DFT-r2SCAN gives W_i in amorphous SiO₂ (in the +2 charge state, mean over the most stable site of each cell) (remark: a learned potential made the glass) a Bader charge of W of 1.57 e and a net spin magnetization of 3.5 Bohr magnetons.
r²SCAN on r²SCAN+rVV10 geometries predicts that a surface W atom (bonded to H and 10 W; level with the adsorbate-free surface's top heavy atom) beside intact adsorbed (benzene)(1,3-cyclohexadiene)ruthenium on bare W(110) surface (areal coverage of 0.88 per square nanometer) (remark: partly dissociated, with a bond stretched by over 18%) has a Bader charge on W in the ground state of 0.03 e and a final-state Bader charge of W, including the core-hole charge of -0.54 e.